DFT results

formula	space group	system	method	remark	result
Au6TiY2	No. 191	-	DFT (PBEsol)	doubtful	D(E) averaged from about 0.2 eV below to about 0.2 eV above E_F 0.823 states/eV per atom
Ga2ZnY3	No. 139	(001) biaxial strain, ε = +3%	DFT (PBEsol)	-	mean atomic volume 22.5 A^3/atom